Computed values

Q: What does HSE06-D3(BJ)//r2SCAN+rVV10 with a ωB97M-V cluster correction give for the etch step (*Si)2(*SiH)SiF + HF(g) + H2O(g) → (*Si)2SiF2 + *SiH2 + H2O(g) (HF breaking the Si-Si dimer bond, with H2O as the proton's relay; biaxially strained by -2%) on H/Si(100)-(2×1) with H-Si-Si-H dimers (1.14 nm² cell) (remark: not checked against measurements)?
A: The co-adsorption energy of the two reactant molecules (negative if bound) is -0.73 eV, the E(separated products) − E(separated reactants) is -1.53 eV, the E(adsorbed products) − E(separated reactants) is -1.73 eV and the desorption energy E_des of the volatile product is 0.20 eV.

Task: estimate the r2SCAN+rVV10 result for the etch step (*O)2Si(CH3)2 + HF(g) + HF(g) → (*O)2SiF(CH3) + CH4(g) + HF(g) (HF replacing CH3, with a second HF as the proton's relay) on SiO2 (amorphous, Si-CH3 coverage 4.1 nm⁻²) (at the Si that starts bonded to O at 1.64, O at 1.65, C at 1.84 and C at 1.85 Å, whose 1.85 Å bond breaks, 1.45 nm² cell) (remark: not checked against measurements; one patch of a glass that a learned potential made; one site of one small amorphous model).
Answer: co-adsorption energy of the two reactant molecules (negative if bound) -0.95 eV and ΔE on going from isolated reactants to isolated products at the preferred site among those tested -2.34 eV